Simulation summary

BiGaCu₂ [P6̄m2, no. 187] / SevenNet-l3i5 (machine-learned potential) / compression modulus: 77 GPa